Simulation summary

Q: What does r2SCAN give for Ge_Sn⁰ (next to 4 C) in monoclinic C₄Ge₂Si₃Sn₃ [Cm, monoclinic] (supercell of 36 atoms)?
A: The DOS within ~0.4 eV of EF is 0.138 states/eV per atom.

Q: What does rVV10 give for La_Ba in tetragonal BaGeSiZn₂ [I4mm, tetragonal] (1 in every 5 substituted)?
A: The DOS within ~0.4 eV of EF is 0.273 states/eV per atom.

Q: What does HSE06 give for Zr substituting for V in B2 VRu [Pm-3m] (1 in 16)?
A: The DOS within ~0.4 eV of EF is 0.936 states/eV per atom.

Q: What does BEEF-vdW give for As_Si (5-fold site) in tetragonal Ir₄NbSi₃Y₂ [P4̄m2, tetragonal] (1 in every 12 substituted)?
A: The DOS within ~0.4 eV of EF is 0.581 states/eV per atom.